First-principles data

* tetragonal LaOSe$_2$Te [P4/nmm, #129]: DFT (PBEsol) (remark: without LO-TO splitting) highest-frequency Γ mode without LO–TO splitting 438 cm-1
* Ir2CuZn [P4mm], -0.75% uniaxial strain along [100]: HSE06 hybrid DFT (remark: without LO-TO splitting) highest-frequency Γ mode without LO–TO splitting 223 cm-1
* orthorhombic AlMnSn [Pnma, #62]: r2SCAN meta-GGA (remark: without LO-TO splitting) highest-frequency Γ mode without LO–TO splitting 384 cm-1
* trigonal Cd$_4$SeTe$_5$Zn$_2$ [P3m1, #156]: PET-MAD-S 1.6 (machine-learned potential) (remark: without LO-TO splitting) highest-frequency Γ mode without LO–TO splitting 215 cm-1
* A15 AuV$_3$: HSE06 hybrid DFT (remark: without LO-TO splitting) highest-frequency Γ mode without LO–TO splitting 273 cm-1
* tetragonal Al$_4$FeMn$_3$ [P4/mmm, #123]: r2SCAN meta-GGA (remark: without LO-TO splitting) highest-frequency Γ mode without LO–TO splitting 355 cm-1
* CaLaSe2 [P4/mmm]: DFT-LDA (remark: without LO-TO splitting) highest-frequency Γ mode without LO–TO splitting 203 cm-1
* orthorhombic As$_2$CaSrZn [Cmc2$_1$, #36], biaxially strained by +1.6% in the (100) plane: r2SCAN meta-GGA (remark: without LO-TO splitting) highest-frequency Γ mode without LO–TO splitting 249 cm-1
* rhombohedral Co$_3$GeLa$_2$ [R$\bar{3}$m, #166], constrained to the La$_2$Rh$_3$Ge lattice: r2SCAN meta-GGA (remark: without LO-TO splitting) highest-frequency Γ mode without LO–TO splitting 168 cm-1
* Pb2CrO4 [I4/mmm]: HISS (remark: without LO-TO splitting) highest-frequency Γ mode without LO–TO splitting 526 cm-1
* CaZn3SeTe3 [R3m], +0.8% biaxial strain in the (0001) plane: r2SCAN meta-GGA (remark: without LO-TO splitting) highest-frequency Γ mode without LO–TO splitting 229 cm-1
* tetragonal Ge$_2$LaPdSi [I4mm, #107]: HSE06 hybrid DFT (remark: without LO-TO splitting) highest-frequency Γ mode without LO–TO splitting 332 cm-1
* orthorhombic FeNi$_5$ [Cmmm, #65], constrained to the PdNi$_5$ lattice: MACE-MPA-0 (machine-learned potential) (remark: without LO-TO splitting) highest-frequency Γ mode without LO–TO splitting 228 cm-1
* rhombohedral Bi$_2$CaO$_6$Pd [R3, #146]: SevenNet-l3i5 (machine-learned potential) (remark: without LO-TO splitting) highest-frequency Γ mode without LO–TO splitting 517 cm-1
* cubic Co$_2$InMn [Fm$\bar{3}$m, #225]: HSE06 hybrid DFT (remark: doubtful; without LO-TO splitting) highest-frequency Γ mode without LO–TO splitting 220 cm-1
* orthorhombic ordered Ga$_{0.75}$Al$_{0.25}$As$_{0.25}$Sb$_{0.75}$ [Pmm2, #25], biaxially strained by +1.2% in the (100) plane: SevenNet-0 (machine-learned potential) (remark: without LO-TO splitting) highest-frequency Γ mode without LO–TO splitting 291 cm-1